First-principles data

| formula | symmetry | system | theory | average nearest-neighbor distance [Å] | average Tl-site bond length (12 nearest neighbors) [Å] |
|---|---|---|---|---|---|
| NbTl2Br2I4 | I4/mmm, #139 | lattice parameters set to Cs2NbBr2I4 values | DFT-r2SCAN | 2.997 | 4.053 |